With HISS, we obtain for a (100)-oriented surface of ScAlO$_{3}$ perovskite (Pnma, #62) (5.2 Å film) a CBM depth below vacuum of 2.14 eV.
With HSEsol, we obtain for a (010)-oriented surface of In$_{2}$TiF$_{6}$ (C2/m, #12) (11.3 Å film) a CBM depth below vacuum of 4.27 eV.
Calculations on B at the C position (B$_\text{C}$) in a sheet of LiCN$_{4}$H$_{2}$O (1 in 4) with HSE06 yield a CBM depth below vacuum of 3.83 eV.
Calculations on a (010)-oriented surface of Ga$_{2}$AlNAs$_{2}$ (Cm, #8) (5.6 Å film) with r2SCAN yield a CBM depth below vacuum of 4.41 eV.
With PBEsol, we obtain for a (100)-oriented surface of BaLaS$_{2}$F (P4/nmm, #129) (6.3 Å film) a CBM depth below vacuum of 3.78 eV.
With r2SCAN, we obtain for the (100) surface of AlBiO4 (Cmmm) (6.5 Å film) a CBM depth below vacuum of 7.24 eV.
Calculations on an atomically thin sheet of ScI$_{3}$ (R$\bar{3}$, #148) (4 layers) with HISS yield a CBM depth below vacuum of 3.57 eV.
With HISS, we obtain for Sb substituting for Te in a sheet of Li2TeI6 (1 in 7) a CBM depth below vacuum of 6.06 eV.